CdSe (P63mc), Cl on Se's site at the I2 stacking fault on (0001), charge +1, relative to its site in the bulk on the polar fault's lower-energy side; r2SCAN (VASP) (remark: not checked against measurements; uncertain by about 0.01 eV from the potential step across the fault); site energy at 0.4 Å from the fault center toward the anion face (cubic stacking): 0.031 eV; segregation energy in a cubic-stacked layer 3.1 Å from the fault centre towards the cation face: 0.055 eV; site energy at 4.0 Å from the fault center toward the anion face (hexagonal stacking): 0.003 eV; site energy at 11.1 Å from the fault center toward the anion face (hexagonal stacking): 0.000 eV